Si [Fd-3m], S on Si's site at the 90° Shockley partial, Burgers vector 1/6⟨112⟩, line along ⟨110⟩, glide plane (111), core structure: glide set, with the double-period reconstruction, one defect per 15.4 Å of line; HSE06 on r²SCAN geometries (remark: the same calculation in r2SCAN missed its lab check); binding energy to the dislocation (positive = attractive) for a mid-gap Fermi level, charge state 0 at the core and +1 in the bulk 1.29 eV; defect–dislocation interaction energy at defect charge q = 0, with attraction counted as positive 1.64 eV
silicon carbide (SiC) [F-43m], Ni substituting for Si at the Si-core Lomer edge dislocation, Burgers vector 1/2⟨110⟩, line along ⟨110⟩, glide plane (001), core structure: 5/7 ring, one defect per 12.3 Å of line; DFT-r2SCAN (remark: this method missed its lab check in Si; the crystal between the cell's cores is strongly sheared); defect–dislocation binding energy at E$_F$ = E$_V$ + 0.34 eV, positive for attraction 1.43 eV; defect–dislocation binding energy at E$_F$ = E$_V$ + 1.66 eV, positive for attraction 0.84 eV